First-principles data

Compound	Functional	Remark	Result	experimental value
2H-AgAlO2 (10-10)/rhombohedral RbDyS2 (10-14) stack	r²SCAN+rVV10	-	work of separation 0.82 J m-2; minimum interfacial distance 2.27 Å; interface dipole potential 0.69 eV	-
tetragonal TiAl (110)/orthorhombic La2TiO5 (010) stack	r²SCAN+rVV10	this method failed a lab check: work of separation	work of separation 1.07 J m-2	-
tetragonal AlInP2 (001) [zincblende (100)]/tetragonal K2MgH4 (001) stack	r²SCAN+rVV10	-	work of separation 0.65 J m-2; minimum interfacial distance 2.03 Å; interface dipole potential 2.36 eV	-
Cu (001)–C-ended tungsten carbide-type WC (0001) interface	r²SCAN+rVV10	-	work of separation 4.81 J m-2; work of adhesion (capped at twice the metal surface energy) 4.04 J m-2; contact angle θ 0 °; interface distance d_int 1.34 Å	Cu on WC: work of adhesion 2.5 J/m² (1373 K, liquid metal, nonreactive, contact angle)
orthorhombic InBr (110)/cubic ScAuSn (110) stack	r²SCAN+rVV10	-	work of separation 1.31 J m-2; minimum interfacial distance 2.68 Å; interface dipole potential -0.42 eV	-
tetragonal Nb5Se4 (110)/rhombohedral BaSiF6 (10-10) stack	r²SCAN+rVV10	this method failed a lab check: work of separation	work of separation 0.36 J m-2	-
Fm-3m LaN(100) on Pca21 PtGeSe(010)	r²SCAN+rVV10	-	work of separation 0.84 J m-2; minimum interfacial distance 3.14 Å; interface dipole potential -2.15 eV	-
rhombohedral MoS2 (0001)/monoclinic La2Si2O7 (011) stack	r²SCAN+rVV10	-	work of separation 0.34 J m-2; minimum interfacial distance 3.17 Å; interface dipole potential 0.75 eV	-
cubic HfB12 (100)/rock-salt HoAs (100) stack	r²SCAN+rVV10	-	work of separation 1.86 J m-2; minimum interfacial distance 2.10 Å; contact potential difference 0.65 eV	-
Fm-3m VN(100) on P4/nmm SnO(001)	r²SCAN+rVV10	this method failed a lab check: work of separation	work of separation 0.39 J m-2	-
triclinic HfZrO4 (101) [baddeleyite (-101)]/P-AuBr (001) stack	r²SCAN+rVV10	-	work of separation 0.32 J m-2; minimum interfacial distance 2.96 Å; interface dipole potential 0.44 eV	-
hexagonal Pt2Ge (11-21)/rhombohedral Bi2Te2Se (0001) stack	r²SCAN+rVV10	this method failed a lab check: work of separation	work of separation 0.81 J m-2	-